First-principles data

Calculations on WCo4Pt (F-43m, No. 216) with EAM (force field) yield a Voigt-Reuss-Hill Poisson ratio ν_VRH of 0.347, a speed of sound (longitudinal, polycrystalline) of 5.010 km s⁻¹, an isotropic aggregate V_S of 2.425 km s⁻¹ and a Debye temperature Θ_D from the average sound velocity of 349.0 K.
Calculations on Rh3Ni (Pm-3m, No. 221) with MACE-MPA-0 (machine-learned potential) yield a Voigt-Reuss-Hill Poisson ratio ν_VRH of 0.296, a speed of sound (longitudinal, polycrystalline) of 6.064 km s⁻¹, an isotropic aggregate V_S of 3.262 km s⁻¹ and a Debye temperature Θ_D from the average sound velocity of 454.6 K.
With SevenNet-l3i5 (machine-learned potential), we obtain for Ba3GeO (Pm-3m, No. 221) a Voigt-Reuss-Hill Poisson ratio ν_VRH of 0.318, a speed of sound (longitudinal, polycrystalline) of 3.400 km s⁻¹, an isotropic aggregate V_S of 1.757 km s⁻¹ and a Debye temperature Θ_D from the average sound velocity of 183.2 K.
With PET-OMAD-S (machine-learned potential), we obtain for IrPb2 (Fm-3m) a Voigt-Reuss-Hill Poisson ratio ν_VRH of 0.401, a speed of sound (longitudinal, polycrystalline) of 2.924 km s⁻¹, an isotropic aggregate V_S of 1.190 km s⁻¹ and a Debye temperature Θ_D from the average sound velocity of 139.3 K.
With PBEsol, we obtain for cubic antiperovskite Sr3SiO (Pm-3m, No. 221) a Voigt-Reuss-Hill Poisson ratio ν_VRH of 0.190, a speed of sound (longitudinal, polycrystalline) of 5.104 km s⁻¹, an isotropic aggregate V_S of 3.159 km s⁻¹ and a Debye temperature Θ_D from the average sound velocity of 355.8 K.
Calculations on B1 indium arsenide with SOGGA yield a Voigt-Reuss-Hill Poisson ratio ν_VRH of 0.332, a speed of sound (longitudinal, polycrystalline) of 4.028 km s⁻¹, an isotropic aggregate V_S of 2.021 km s⁻¹ and a Debye temperature Θ_D from the average sound velocity of 240.0 K. In experiments on InAs (F-43m), the Poisson's ratio is 0.3, the longitudinal speed of sound is 4.28 km/s, the transverse speed of sound is 2.35 km/s and the Debye temperature is 248 K.
With r2SCAN, we obtain for CaF2-type nickel disilicide a Voigt-Reuss-Hill Poisson ratio ν_VRH of 0.337, a speed of sound (longitudinal, polycrystalline) of 7.048 km s⁻¹, an isotropic aggregate V_S of 3.494 km s⁻¹ and a Debye temperature Θ_D from the average sound velocity of 496.2 K.
Calculations on rock-salt indium phosphide with PBEsol yield a Voigt-Reuss-Hill Poisson ratio ν_VRH of 0.302, a speed of sound (longitudinal, polycrystalline) of 4.790 km s⁻¹, an isotropic aggregate V_S of 2.550 km s⁻¹ and a Debye temperature Θ_D from the average sound velocity of 310.7 K. Experimentally, InP (F-43m) has a longitudinal speed of sound of 5.16 km/s and a Debye temperature of 321 K. Experimentally, InP (zincblende, F-43m) has a Poisson's ratio of 0.369 (300 K, stress and strain within {111} plane; derived from measured elastic constants, ultrasonic wave velocity) and a transverse speed of sound of 3.103 km/s (300 K, one of two shear modes).
Calculations on CsKNbVN4 (F-43m, No. 216) (superlattice, 1/1 stacking) with SevenNet-0 (machine-learned potential) yield a Voigt-Reuss-Hill Poisson ratio ν_VRH of 0.400, a speed of sound (longitudinal, polycrystalline) of 6.046 km s⁻¹, an isotropic aggregate V_S of 2.465 km s⁻¹ and a Debye temperature Θ_D from the average sound velocity of 304.9 K.
Calculations on rock-salt tantalum carbide (Fm-3m, No. 225) with HSE06 yield a Voigt-Reuss-Hill Poisson ratio ν_VRH of 0.216, a speed of sound (longitudinal, polycrystalline) of 6.845 km s⁻¹, an isotropic aggregate V_S of 4.119 km s⁻¹ and a Debye temperature Θ_D from the average sound velocity of 609.6 K. Experimentally, TaC (Fm-3m) has a Poisson's ratio of 0.24 (298 K) and a Debye temperature of 616 K (calorimetric, per gram-atom basis, average or preferred value, low-temperature heat capacity).
With MACE-MPA-0 (machine-learned potential), we obtain for Gd3InO (Pm-3m) a Voigt-Reuss-Hill Poisson ratio ν_VRH of 0.278, a speed of sound (longitudinal, polycrystalline) of 4.128 km s⁻¹, an isotropic aggregate V_S of 2.290 km s⁻¹ and a Debye temperature Θ_D from the average sound velocity of 266.4 K.
With PBEsol, we obtain for FeIr2Co (P4/mmm) a Voigt-Reuss-Hill Poisson ratio ν_VRH of 0.242, a speed of sound (longitudinal, polycrystalline) of 5.595 km s⁻¹, an isotropic aggregate V_S of 3.264 km s⁻¹ and a Debye temperature Θ_D from the average sound velocity of 466.7 K.
Calculations on VFe2Si (F-43m) with SevenNet-0 (machine-learned potential) yield a Voigt-Reuss-Hill Poisson ratio ν_VRH of 0.438.
With PBEsol, we obtain for CaUSi4 (I-4m2, No. 119) (superlattice, 1/1 stacking) a Voigt-Reuss-Hill Poisson ratio ν_VRH of 0.270, a speed of sound (longitudinal, polycrystalline) of 5.314 km s⁻¹, an isotropic aggregate V_S of 2.984 km s⁻¹ and a Debye temperature Θ_D from the average sound velocity of 374.9 K.
With EAM (force field), we obtain for WCo4Cu (F-43m) a Voigt-Reuss-Hill Poisson ratio ν_VRH of 0.324, a speed of sound (longitudinal, polycrystalline) of 5.032 km s⁻¹, an isotropic aggregate V_S of 2.567 km s⁻¹ and a Debye temperature Θ_D from the average sound velocity of 370.6 K.
Calculations on HfPtCo4 (F-43m, No. 216) with SevenNet-0 (machine-learned potential) yield a Voigt-Reuss-Hill Poisson ratio ν_VRH of 0.388, a speed of sound (longitudinal, polycrystalline) of 4.580 km s⁻¹, an isotropic aggregate V_S of 1.958 km s⁻¹ and a Debye temperature Θ_D from the average sound velocity of 279.8 K.